Calculations on HfAl2Te5 (C2/m) with r2SCAN+rVV10 yield an E_form of -0.67 eV per atom.

Calculations on Be4CaCN2 (P-3m1) with r2SCAN meta-GGA yield a cell volume per atom of 8.4 Å3/atom.

With r2SCAN+DMFT at 600 K, paramagnetic, we obtain for NaBiCu2F8 (I422) (double counting: following, bands: r2scan, kelvin: 600) a largest PM-state long-lived site magnetic moment along one axis calculated with DMFT of 0.94 Bohr magnetons and a largest instantaneous local magnetic moment along one axis from DMFT of 0.97 Bohr magnetons.

With r2SCAN+rVV10, we obtain for SnPbTe2 (R-3m) a bulk elastic modulus of 46 GPa.